Computed values

* tungsten silicide WSi2 (space group I4/mmm), point defect Mo_W: r2SCAN meta-GGA Bader charge of Mo 0.18 e, magnetic moment of Mo 0.0 μB, relaxation volume -0.1 Å³, shortest Mo-Si distance 2.61 Å, shortest Mo-W distance 3.21 Å